Simulation summary

ωB97M-V//ωB97X-D3(BJ) run on gas-phase dissociation Sc(NHMe)3⁻ → Sc(NHMe)2⁻ + NHMe (remark: not checked against measurements; the ion is at best metastable) finished: fragmentation energy at 0 K = 3.36 eV